Simulation summary

(112̄0) Hf₄SbAs₂P surface in P6̄m2, No. 187, 3.8 Å film | hybrid DFT (HSE06) | density of electronic states g(E) within roughly 0.2 eV on either side of the Fermi level 0.388 states/eV per atom
Mo₂TiHfN₄ in C2/m, No. 12 | r2SCAN+rVV10 | density of electronic states g(E) within roughly 0.2 eV on either side of the Fermi level 0.405 states/eV per atom
AuPtCa₄, film with its surfaces parallel to the (101) planes, about 12 Å thick ({111} on the underlying cubic axes), with Y for the outermost Ca | HLE17 | density of electronic states g(E) within roughly 0.2 eV on either side of the Fermi level 1.046 states/eV per atom
(001) Al₄CrHf surface in Pmma, No. 51, 19.7 Å film | DFT-PBEsol | density of electronic states g(E) within roughly 0.2 eV on either side of the Fermi level 0.607 states/eV per atom | DOS spin polarization near E_F -5.88 % | largest on-site spin moment 2.087 Bohr magnetons
CeRu2P2 in I4/mmm, (100) surface, 4.0 Å film | TASK | density of electronic states g(E) within roughly 0.2 eV on either side of the Fermi level 0.789 states/eV per atom
(110) Al₄Cu₃Co surface in P4/mmm, No. 123, 6.2 Å film | DFT-PBEsol | density of electronic states g(E) within roughly 0.2 eV on either side of the Fermi level 0.362 states/eV per atom | largest on-site spin moment 0.000 Bohr magnetons
(110) Ru₅Ti₄Si surface in P4/mmm, No. 123, 8.6 Å film | hybrid DFT (HSE06) (remark: doubtful) | density of electronic states g(E) within roughly 0.2 eV on either side of the Fermi level 0.386 states/eV per atom
PtCo₂, film with its surfaces parallel to the (001) planes, about 11 Å thick, with Fe for the outermost Co | WC | density of electronic states g(E) within roughly 0.2 eV on either side of the Fermi level 1.014 states/eV per atom | largest on-site spin moment 3.088 Bohr magnetons
W₆Ta, film with its surfaces parallel to the (101̄0) planes, about 10 Å thick ({541} on the underlying cubic axes), with Nb for the outermost W | EV93 | density of electronic states g(E) within roughly 0.2 eV on either side of the Fermi level 0.707 states/eV per atom
(100) InPd₇ surface in I4/mmm, No. 139, 7.8 Å film | SG4 | density of electronic states g(E) within roughly 0.2 eV on either side of the Fermi level 1.346 states/eV per atom
IrCuAl2 in Cmme, (110) surface, 8.6 Å film | DFT (LDA) | density of electronic states g(E) within roughly 0.2 eV on either side of the Fermi level 0.382 states/eV per atom
ZrGaSe in P4/nmm, (100) surface, 7.3 Å film | DFT (r2SCAN) (remark: doubtful) | density of electronic states g(E) within roughly 0.2 eV on either side of the Fermi level 0.442 states/eV per atom
(110) WTiN surface in I4₁md, No. 109, 7.4 Å film | rev-vdW-DF2 | density of electronic states g(E) within roughly 0.2 eV on either side of the Fermi level 0.779 states/eV per atom
(010) AlWO₄ surface in P2₁/c, No. 14, 4.5 Å film | DFT (r2SCAN) | density of electronic states g(E) within roughly 0.2 eV on either side of the Fermi level 0.176 states/eV per atom
(101̄0) Sn₂Al₃CoLa₃ surface in P6̄2m, No. 189, 19.2 Å film | DFT-PBEsol | density of electronic states g(E) within roughly 0.2 eV on either side of the Fermi level 0.633 states/eV per atom
BiSnGa, film with its surfaces parallel to the (110) planes, about 12 Å thick, with Zn for the outermost Ga | DFT (r2SCAN) (remark: doubtful) | density of electronic states g(E) within roughly 0.2 eV on either side of the Fermi level 0.531 states/eV per atom